First-principles data

BN (F-43m), interstitial B, charge 0, spin 1/2, about C2v symmetry, nucleus: B with 3 N at 1.54 to 1.57 Å and 1 B at 1.55 Å, 2.33 Å from the atom with the most spin, mean of 2 alike
functional: HSE06 hybrid DFT
remark: in a test radical the isotropic part was over 25% off the all-electron value
¹¹B isotropic HFCC: 94.9 MHz
axial part b of the boron-11 hyperfine tensor (where A∥ = a + 2b): 16.0 MHz